Calculated properties

Q: What does ωB97X-D3(BJ) give for the initial complex formed between RuCl2(CO)2 and CH3OH in the gas phase before the oxidative-addition step that yields RuH(CH3O)Cl2(CO)2 (singlet state)?
A: The d(O–H) for the bond broken by the reaction is 0.97 angstrom, the Mayer bond order of the O–H bond broken in the reaction is 0.92, the Ru-O bond distance (bond that forms during the reaction) is 2.12 angstrom, the Mayer bond order of the Ru–O bond formed in the reaction is 0.31, the Ru-H bond distance (bond that forms during the reaction) is 2.55 angstrom and the Mayer bond order of the Ru–H bond formed in the reaction is 0.00.